| Crystal | Space group | Case | Theory | Remark | ∫(ρ↑ − ρ↓) dV over the atom's Voronoi cell [electrons] |
|---|---|---|---|---|---|
| hafnium oxide (HfO2) | Pca21 | Ti-Y pair (TiHf–YHf), charge 0, spin 1/2, about C1 symmetry, nucleus: Hf with 7 O at 2.04 to 2.22 Å, 3.19 Å from the atom with the most spin | r2SCAN on HSE06 geometries | a lower, rearranged state exists; the electron may be partly the host's own | -0.004 |